Calculated properties

aqueous Ta–N bond cleavage by HF and H3O⁺ in the TaO(OH)2-NHTaO(OH)2 cluster model of an oxidized tantalum nitride surface, with 3 extra waters treated explicitly, 1 mol L⁻¹ preassembled etchant, metal first coordinates the incoming group / LC-ωPBE-D3(BJ)/SMD//B3LYP-D4 (remark: this method missed its lab check; includes the metal's uptake of water; the metal may hold too few waters; forms with a further bridge, which can be much lower, were left out) / ΔG(separated reactants → reactant complex) at 25 °C: -147.8 kJ mol⁻¹ / relative free energy of the product complex (PC) at 25 °C, with the sum of the isolated reactants set to zero: -257.9 kJ mol⁻¹
amorphous In-Ga-Zn oxide (In:Ga:Zn = 2:1:2), Zn atom (bonded to 4 O; 3.02 Å from the defect) at interstitial H (charge -1; as a hydroxyl; nearest metals In at 2.7 Å, Zn at 2.7 Å, Zn at 2.7 Å, Ga at 2.9 Å and Zn at 3.0 Å) / HSE06 on r2SCAN geometries (remark: such values missed their lab check; a learned potential made the glass; metals trap two of the electrons, and in HSE06 such forms are almost never as stable as charge +1; includes a lasting rearrangement of the glass) / zinc-67 quadrupolar coupling C_Q: 21.6 MHz
Si (space group Fd-3m), Be_Si at the perfect screw dislocation, Burgers vector 1/2⟨110⟩, line along ⟨110⟩, core structure: glide set, reconstructed with a double period, one defect per 15.4 Å of line / DFT (r2SCAN) (remark: not checked against measurements) / 0/-1 charge-state transition energy at the dislocation core, referenced to the bulk valence band edge: 0.30 eV / -1/-2 charge-state transition energy at the dislocation core, referenced to the bulk valence band edge: 0.54 eV / Fermi level above the bulk VBM at which the defect in the bulk changes between charge states 0 and -1: 0.10 eV / Fermi level above the bulk VBM at which the defect in the bulk changes between charge states -1 and -2: 0.29 eV
the reaction cyclo[C(CHCH)CHCHCHCH]* → cyclo[C(CHC)CHCHCHCH]* + H* on Al-terminated Ni2Al3(10-11) / RPBE//rev-vdW-DF2 / intrinsic activation energy of the surface step, from the adsorbed reactant: 0.98 eV